DFT results

rhombohedral lanthanum oxide [R-3c]; r2SCAN; formation energy: -3.63 eV per atom [experiment: La2O3 (A-type hexagonal, P-3m1): formation enthalpy = -1793.7 kJ/mol]